DFT results

Task: estimate the r2SCAN+rVV10 result for monoclinic LiAlSiS<sub>4</sub> in Pc.
Answer: volume per atom 20.8 Å³ per atom